DFT results

r2SCAN run on ZrAuAl in F-43m finished: splitting of the top two valence bands = 0.00 eV
r2SCAN+rVV10 run on AlGaTe₄Zn in I4̄, No. 82 finished: magnitude of the Ga quadrupole coupling constant = 0.885 MHz, frequency of the uppermost Ga NQR line = 0.442 MHz, Al-site Vzz = -0.018 ×10²¹ V/m², quadrupole asymmetry parameter for aluminum = 0.00, magnitude of the Al quadrupole coupling constant = 0.063 MHz, frequency of the uppermost Al NQR line = 0.019 MHz
r2SCAN run on CaIn2 in P63/mmc (remark: metallic, and in good metals electrons carry most of the heat) finished: electronic thermal conductivity κe at room temperature estimated using the Wiedemann-Franz law = 24 W/(m K), bulk-to-shear modulus ratio = 1.33, longitudinal elastic wave velocity (vl) = 4.06 km/s, shear sound velocity = 2.49 km/s, average speed of sound = 2.74 km/s, Debye characteristic temperature = 272 K, κL,min = 0.56 W/(m K)
r2SCAN run on Ba2InZrO6 in P4/mmm finished: wavelength of the dip in reflectivity = 680 nm, reflectivity at the dip = 1 %
r2SCAN run on LiSc(BH4)4 in Ccc2 finished: V/N = 9 Å^3/atom
r2SCAN run on Au₈CuSn₂ in Immm, No. 71 finished: N(EF) including spin-orbit coupling = 0.31 per eV per atom
r2SCAN run on Cs₂Nb₆O₁₈Ti in P3̄m1, No. 164 finished: electron DOS effective mass = 3.0 mₑ, effective conduction band density of states (300 K) = 1.3e+20 cm⁻³, energy separation to the next conduction band = 0.03 eV, valence-band hole effective mass = 5.7 mₑ, valence-band density-of-states effective mass = 9.1 mₑ, effective density of states in the valence band at room temperature = 6.9e+20 cm⁻³
r2SCAN+rVV10 run on NaZn₂(SO₃)₂(OH)·H₂O in P1̄, No. 2 finished: elastic tensor component C44 = 19.2 GPa, elastic tensor component C55 = 23.6 GPa, elastic tensor component C66 = 28.7 GPa, elastic tensor component C14 = -12.1 GPa, elastic tensor component C15 = 2.6 GPa, elastic tensor component C16 = 7.6 GPa
r2SCAN run on Fe₃GeV₂ in P6₃/mmc, No. 194 finished: V-site Vzz = -0.48 ×10²¹ V/m², quadrupole asymmetry parameter for vanadium = 0.00, magnitude of the V quadrupole coupling constant = 0.606 MHz, frequency of the uppermost V NQR line = 0.130 MHz, Fe-site Vzz = -7.61 ×10²¹ V/m², quadrupole asymmetry parameter for iron = 0.10
r2SCAN run on Ga₂SnZn₂ in I4/mmm, No. 139, 119Sn Mössbauer spectrum finished: isomer shift at Sn nuclei (CaSnO₃ or SnO₂ standard) = 3.07 mm/s, Sn Mössbauer ΔEQ = -0.38 mm/s, Sn-site Vzz = 4.53 ×10²¹ V/m², quadrupole asymmetry parameter for tin = 0.00
r2SCAN run on BaPdZn₂ in R3̄m, No. 166 finished: V/N = 24 Å^3/atom
r2SCAN run on Al₂CoTi in Cmcm, No. 63 finished: mean ε2 over 800–2500 nm (interband only, no Drude term) = 31